Calculated properties

When a Ga atom (with a share of the trapped electrons; neighbours O at 1.85, 1.90 and 1.95 Å; nearest metal In at 2.68 Å; 1.79 Å from the defect) at an O vacancy (charge 0; the missing O was bonded to 1 In, 1 Ga and 2 Zn; nearest metals Ga at 1.8 Å, In at 2.3 Å, Zn at 2.5 Å, Zn at 2.5 Å and Zn at 3.2 Å) in non-crystalline InGaZnO4 is calculated with LAK on r2SCAN geometries (remark: such values missed their lab check; a learned potential made the glass; the sign means little, as η is near 1), the quadrupole coupling C_Q of ⁷¹Ga is -24.2 MHz and the field-gradient asymmetry η is 0.85.